First-principles data

compound & space group & case & theory & remark & energy relative to the Amm2 ordering [meV/atom] \\
\hline
CdHg3S2TeSe & Imm2 & Imm2 order with 50% unlike pairs & PET-OMAD-S (machine-learned potential) & - & -5.790 \\
InGaB$_{2}$P$_{4}$ & C2 & C2 order & HSE06 & - & -9.468 \\
Ti$_{4}$Ir$_{2}$Si$_{3}$Ge & Immm & - & HSE06 & doubtful: it includes the strain energy of another functional's geometry & -1.465 \\
Mg$_{2}$ZnAl & P2$_{1}$/m & P21/m order with 0% unlike pairs & LDA & doubtful: it includes the strain energy of another functional's geometry & 6.326 \\
Cd$_{2}$Hg$_{2}$SeTe$_{3}$ & Cm & - & HSE06 & doubtful: it includes the strain energy of another functional's geometry & -0.014 \\
Nb$_{3}$VAu$_{2}$ & C2/m & - & LDA & doubtful: it includes the strain energy of another functional's geometry & 0.204 \\
CdPb$_{3}$SSe$_{3}$ & Amm2 & Pm order & SevenNet-l3i5 (machine-learned potential) & - & -4.991 \\
Ru$_{4}$PtNi & Cm & Cm order with 50% unlike pairs & optPBE-vdW & doubtful: it includes the strain energy of another functional's geometry & 1.002 \\
Ba2Mg6Si2Ge & Imm2 & - & r2SCAN-L & doubtful: it includes the strain energy of another functional's geometry & 0.230 \\
Nb$_{4}$W$_{2}$Si$_{3}$Ge & Imma & - & r2SCAN+SOC & doubtful: it includes the strain energy of another functional's geometry & 2.591 \\
GaAl$_{3}$P$_{2}$As$_{2}$ & C2 & - & PBEsol+D3(BJ) & doubtful: it includes the strain energy of another functional's geometry & 0.084 \\
SrCaPtCuAl$_{4}$ & C2 & C2 order & BEEF-vdW & doubtful: it includes the strain energy of another functional's geometry & 3.363 \\
InGa$_{2}$BP$_{4}$ & Pm & - & sX-LDA & doubtful: it includes the strain energy of another functional's geometry & -22.77 \\
Ta3NbRu2 & P-1 & - & HISS & doubtful: it includes the strain energy of another functional's geometry & 6.533 \\
WMo$_{2}$CrC$_{4}$ & Imm2 & Imm2 order with 44% unlike pairs & SCAN+rVV10 & doubtful: it includes the strain energy of another functional's geometry & -0.203 \\
Cd$_{2}$HgZnSe$_{4}$ & Ima2 & - & r2SCAN0 & doubtful: it includes the strain energy of another functional's geometry & -0.960 \\
B$_{2}$PN & P$\bar{6}$m2 & Pmm2 order with 0% unlike pairs & rev-vdW-DF2 & - & 398.4 \\
CaMgZn$_{2}$Se$_{4}$ & Pm & - & r2SCAN & - & -11.84 \\
FeRuGa & P2$_{1}$/m & - & HSE06 & doubtful: it includes the strain energy of another functional's geometry & -70.27 \\
TaV3Ir2Co4 & Cmmm & - & r2SCAN & doubtful: the cells may differ in a second way, such as a distortion that only some of them made, so their differences needn't come from the stated change & -15.64 \\
Ga4As3Bi & Amm2 & Pm order & SevenNet-0 (machine-learned potential) & - & 0.000 \\
Sr$_{2}$PdLiAs$_{2}$ & Pmmn & - & PBEsol & doubtful & 13.41 \\
Zr2IClBr4 & Cm & Cm order with 67% unlike pairs & HSE06+D3 & - & 0.161 \\
NbVB$_{2}$ & P2$_{1}$/m & P21/m order with 40% unlike pairs & PET-OMat-S (machine-learned potential) & - & 0.835 \\